Computed values

NiLiO6I (P312, No. 149) by LDA+U => lowest optical phonon at the zone centre (negative if imaginary) 177.0 cm⁻¹